Calculated properties

NiCr2Ti3(PO4)6 (P1) | r²SCAN+U | K/μ 2.33 | speed of sound (longitudinal) 7.82 km s⁻¹ | v_t 4.09 km s⁻¹ | mean sound speed 4.57 km s⁻¹ | Debye characteristic temperature 590 K | minimum lattice thermal conductivity κ_min 1.7 W m⁻¹ K⁻¹
monoclinic Cu2HgSiSeS3 (Cm) | DFT-r2SCAN | K/μ 2.64 | speed of sound (longitudinal) 4.56 km s⁻¹ | v_t 2.29 km s⁻¹ | mean sound speed 2.57 km s⁻¹ | Debye characteristic temperature 282 K | minimum lattice thermal conductivity κ_min 0.69 W m⁻¹ K⁻¹